When RbIrS₂ (rubidium iridium sulfide) (P3̄m1) (lattice fixed to that of KIrS₂) is calculated with PBEsol, the wavenumber of the lowest-lying optical phonon at the Brillouin zone centre (negative if imaginary) is 81.40 cm^-1, the orientationally averaged electronic relative permittivity εr,∞ is 8.959 and the mean long-wavelength refractive index is 2.993.
We ran PBEsol on intermetallic ScMnNiPt (F4̄3m) and found that its wavenumber of the lowest-lying optical phonon at the Brillouin zone centre (negative if imaginary) is 99.39 cm^-1.
When intermetallic NbRuMo (P3m1) is calculated with PBEsol, the wavenumber of the lowest-lying optical phonon at the Brillouin zone centre (negative if imaginary) is 133.8 cm^-1.
When RuAgZn2 (P4/mmm) is calculated with r2SCAN, the wavenumber of the lowest-lying optical phonon at the Brillouin zone centre (negative if imaginary) is 105.2 cm^-1, the e-ph resistivity at 300 K (I ∥ ab) is 5.320 μΩ·cm, the ρph(300 K) along c is 11.03 μΩ·cm, the dimensionless electron–phonon coupling λel-ph is 0.120 and the electronic mean free path ℓ at 300 K is 22.55 nm.
We ran PBEsol on Cu₂ZrTe₃ (copper zirconium telluride) (C2/m) (at 4 GPa) and found that its wavenumber of the lowest-lying optical phonon at the Brillouin zone centre (negative if imaginary) is 41.56 cm^-1.
We ran HSE06 on Ti₂VSi₂ (titanium vanadium silicide) (P4/mbm) and found that its wavenumber of the lowest-lying optical phonon at the Brillouin zone centre (negative if imaginary) is 146.2 cm^-1.
When AgIn₂AsS₂ (I4̄m2) (at 2 GPa) is calculated with r2SCAN, the wavenumber of the lowest-lying optical phonon at the Brillouin zone centre (negative if imaginary) is 31.69 cm^-1.
When orthorhombic GdScO₃ (under uniaxial strain of -3% in the [001] direction) is calculated with MACE-MPA-0 (machine-learned potential), the wavenumber of the lowest-lying optical phonon at the Brillouin zone centre (negative if imaginary) is 80.56 cm^-1.
We ran r2SCAN on Ga₂Al₂AsBi₃ (P3m1) (remark: metallic, and in good metals electrons carry most of the heat; the lattice part leaves out scattering by electrons, so may be too high) and found that its wavenumber of the lowest-lying optical phonon at the Brillouin zone centre (negative if imaginary) is 29.86 cm^-1, its mean κ_lat (T = 300 K) is 8.971 W/(m·K), its lattice thermal conductivity perpendicular to the c axis at 300 K is 9.564 W/(m·K) and its lattice thermal conductivity (κxx + κyy + κzz)/3 at 300 K with one isotope per element is 8.999 W/(m·K).
We ran r2SCAN on Ga₇NAs₆ (I4̄m2) and found that its wavenumber of the lowest-lying optical phonon at the Brillouin zone centre (negative if imaginary) is 49.74 cm^-1.
We ran PBEsol on intermetallic WNi (Pmma) and found that its wavenumber of the lowest-lying optical phonon at the Brillouin zone centre (negative if imaginary) is 54.38 cm^-1.
We ran LDA on InAl₂P₂Sb (Cm) and found that its wavenumber of the lowest-lying optical phonon at the Brillouin zone centre (negative if imaginary) is 66.39 cm^-1.